Simulation summary

Crystal; Space group; Method; Remark; E_form [eV atom⁻¹]
NbSi4C5; P3m1; PET-OMAD-S (machine-learned potential); -; -0.1
ScTaO4 (scandium tantalate); C2/c; SCAN; doubtful: it includes the strain energy of another functional's geometry; -3.5
Ta4Ti2C3N3; P-62m; SevenNet-l3i5 (machine-learned potential); -; -0.8
Ti2TaVSe8; Cmm2; DFT (PBE); doubtful: it includes the strain energy of another functional's geometry; -0.8
Sc2PtPdBi2; R3m; RPBE; -; -0.9
AuScTe2; P-3m1; DFT-LDA; -; -0.7
Nb7Co6; R-3m; DFT (PBE); -; -0.2
Y2LuScO6; P3m1; SevenNet-0 (machine-learned potential); -; -3.5
ZrGeO4 (zirconium germanate); P-4m2; DFT (PBE); -; -2.3
Hf3SnS8; I-42m; DFT-LDA; doubtful: it includes the strain energy of another functional's geometry; -1.3
Co4N (tetracobalt nitride); P-43m; r2SCAN meta-GGA; doubtful: it includes the strain energy of another functional's geometry; 0.4
Sr3LaTaAl3O12; Amm2; r2SCAN meta-GGA; doubtful: it includes the strain energy of another functional's geometry; -3.3